According to DFT-PBEsol, K2SrCr2O8 (No. 166) has a calculated width of the largest electronic gap close to EF of 2.791 eV and a calculated energy gap between occupied and unoccupied states of 2.791 eV. At the DFT-PBEsol level, a (010)-oriented surface of Ni2Cu13 (No. 2) (10.7 Å thick film) shows an electron work function of 4.7 eV. At the DFT-PBEsol level, RuAl3 (No. 136) shows a volume per atom of 17 Å³ per atom. According to GAM, Hf3STe5 (No. 156) has a DOS near EF (about ±0.4 eV) of 0.240 states/eV per atom.